Q: What does r2SCAN meta-GGA give for orthorhombic NiBaN in #57?
A: The formation energy from the elements is -0.6 eV/atom.

Q: What does DFT (PBE) give for LaCu in Pm-3m?
A: The formation energy from the elements is -0.1 eV/atom.

Q: What does DFT (PBE) give for monoclinic Ba2CaB2O6 in #12?
A: The formation energy from the elements is -2.9 eV/atom.

Task: estimate the r2SCAN meta-GGA result for rhombohedral AuKH2 in #166.
Answer: formation energy from the elements -0.3 eV/atom

Q: What does DFT (PBE) give for orthorhombic Zn2CuTe3 in #36?
A: The formation energy from the elements is -0.3 eV/atom.

Task: estimate the r2SCAN meta-GGA result for hexagonal Cu2Gd in #191.
Answer: formation energy from the elements -0.2 eV/atom

Q: What does r2SCAN meta-GGA give for Pt4BiAs4P2 in Cc?
A: The formation energy from the elements is -0.5 eV/atom.

Task: estimate the r2SCAN meta-GGA result for monoclinic SnThF6 in #4.
Answer: formation energy from the elements -3.7 eV/atom